Rb4U3PuSe8 (No. 166) / r2SCAN+rVV10 / magnitude of m_s(U) with SOC 2.50 μB / magnitude of m_s(Pu) with SOC 4.81 μB / net spin magnetisation including spin-orbit coupling 13.52 μB per formula unit
Rb2Tl3InBr6 (No. 12) / r2SCAN+rVV10 / occupied In 5s band center relative to the valence band maximum -2.49 eV / 5p orbital population per In atom (occupied states) 0.8 / 4p orbital population per Br atom (occupied states) 5.5 / occupied Br 4p band center relative to the valence band maximum -2.19 eV
Pd2MoO6 (P42/mnm) / r²SCAN / ΔE to next VB (same spin) 0.00 eV
La3Rh2PdIn3 (P-62m) / r²SCAN / 4d orbital population per Pd atom (occupied states) 9.3 / centre of gravity of the occupied Pd 4d states with respect to the Fermi energy -3.26 eV / 5s orbital population per In atom (occupied states) 1.1 / centre of gravity of the occupied In 5s states with respect to the Fermi energy -5.63 eV / 5p orbital population per In atom (occupied states) 2.0 / centre of gravity of the occupied In 5p states with respect to the Fermi energy -2.25 eV
C14H14CuIN2O2 (No. 7) / r2SCAN+rVV10 / minimum H–C interatomic distance 1.08 Å / minimum C–O interatomic distance 1.22 Å / minimum N–C interatomic distance 1.34 Å / closest C–C contact distance 1.38 Å / minimum N–Cu interatomic distance 2.00 Å / minimum Cu–I interatomic distance 2.61 Å
RuS2 (No. 58), ruthenium-99 Mössbauer spectra / r²SCAN / Ru isomer shift δ (vs. Ru metal) -0.43 mm/s / Ru quadrupole coupling constant 0.35 mm/s / V_zz at the Ru nucleus 4.56 ×10²¹ V/m² / Ru-site field-gradient asymmetry parameter 0.81
Li2PaNpN4 (No. 119) / r²SCAN / in-plane (ab) electron effective mass 3.9 m₀ / m_e* along c 33 m₀
Ta6CoRu5 (No. 12) / r²SCAN / minimum Ta–Ru interatomic distance 2.63 Å / minimum Ta–Co interatomic distance 2.65 Å